First-principles data

1. 4H-silicon carbide, Ir_C, 4H polytype, quasi-cubic (k) C site, charge +1, no free-carrier scattering, averaged over directions: PBEsol (partly with r2SCAN force constants) + T-matrix and Boltzmann transport (remark: the same calculation in r2SCAN missed its lab check on dopants that give free carriers; the defect's scattering is probably a little low; from a small supercell, whose images affect the defect strongly) lattice thermal conductivity κL (300 K, 1e17 defects/cm³) 420 W m⁻¹ K⁻¹, kL (300 K, defect conc. 1e18 cm⁻³) 395 W m⁻¹ K⁻¹, phonon thermal conductivity at 300 K and a defect density of 1 × 10¹⁹ cm⁻³ 303 W m⁻¹ K⁻¹, phononic thermal conductivity at 300 K with 1 × 10²⁰ defects per cubic centimeter 127 W m⁻¹ K⁻¹